IrSi in Pnma, Ti on Si's site, rich limits set by the pure elements or spontaneous vacancies, ignoring other compounds by PBEsol on r²SCAN geometries (remark: not checked against measurements) => defect formation energy of dissolved Ti, Ir-rich chemical potentials, bulk Ti reference -0.78 eV, defect formation energy of dissolved Ti, Si-rich chemical potentials, bulk Ti reference 0.67 eV
added cobalt atom in amorphous SiO2 of normal density made by bond switching, net charge -1, Fermi energy at midgap, cell average over ground-state sites by DD-PBE0 on r²SCAN geometries (remark: not checked against measurements; the glass is a bond-switching model) => solution energy with a gas-phase Co atom as reference 2.53 eV
hexagonal titanium diboride in P6/mmm, hexagonal, interstitial vanadium atom by r²SCAN (remark: not checked against measurements; may not be converged with the cell's size) => E_sol(V) vs. bulk V 9.94 eV
excess Ir atom in non-crystalline GeSe2, net charge -1, Fermi energy at midgap, cell average over ground-state sites by r²SCAN+rVV10 on r²SCAN geometries (remark: not checked against measurements; a learned potential made the glass; the guest binds to a flaw of the glass in some cells) => solution energy with bulk iridium as the reference state -0.43 eV, solution energy with a gas-phase Ir atom as reference -8.00 eV